GGA-PBEsol gives Ta3VMn4Co8 (Pm-3m) a cell parameter a of 5.825 Å, a crystal density of 10.79 g/cm^3, an average nearest-neighbor distance of 2.496 Å, a smallest first-neighbour distance of cobalt of 2.469 Å and a longest Co bond length in the first coordination shell of 2.974 Å.